Computed values

crystal  system  theory  remark  activation barrier (from the adsorbed state) [eV]  transition-state energy (relative to the separated reactants) [eV]
α-cristobalite SiO2(101) with 4.9 NH2 per nm²  reaction N-H* + Hf(MeCp)2Me(OMe) → N-Hf(MeCp)2Me* + MeOH (Hf(MeCp)2Me(OMe) = methoxo(methyl)bis(methylcyclopentadienyl)hafnium), 1.63 nm² cell  optB88-vdW//r2SCAN+rVV10  r2SCAN+rVV10 missed its lab check on barriers; the slab has a lower form; the surface is metastable, as it has a lower form  1.26  0.10